{"formula": "a-InGaZnO₄ (cooling rate 3 K/ps)", "case": "metal with a share of the trapped electrons at an O vacancy holding one H (charge -1; with two electrons trapped on metals)", "xc": "r2SCAN meta-GGA", "remark": "such values missed their lab check, which had only other elements; a learned potential made the glass; some sites may ionize in a larger cell; some sites include a lasting rearrangement of the glass; most sites are probably less stable than at charge +1", "¹¹⁵In C_Q magnitude (mean of 23 In sites) [MHz]": 251, "¹¹⁵In quadrupole coupling e²qQ/h (C_Q), smallest magnitude among 23 sites occupied by In [MHz]": 119, "highest absolute value of C_Q(¹¹⁵In) across 23 sites occupied by indium [MHz]": 412, "SD (1σ) of abs(C_Q) for ¹¹⁵In over 23 In sites [MHz]": 92, "average absolute ¹¹⁵In quadrupole coupling constant C_Q for the 6 sites where In is bonded to 3 O [MHz]": 330, "average absolute ¹¹⁵In quadrupole coupling constant C_Q for the 6 sites where In is bonded to 4 O [MHz]": 236}